When K3Sr(PO4)2 (C2/m) is calculated with r²SCAN shifted to the HSE06 gap, the refractive index at 589 nm is 1.38.